crystal & symmetry & case & method & result \\
\hline
BPSe4 & I-4 & (100) surface, 11.2 Å film & DFT-r2SCAN & ionization potential 5.50 eV \\
MnCoNi6 & C2/m & neutral Ni vacancy (next to 1 Co, 3 Mn and 8 Ni), 32 atoms per supercell, pure elements as reference & PET-OMat-S (machine-learned potential) & E_f 1.66 eV \\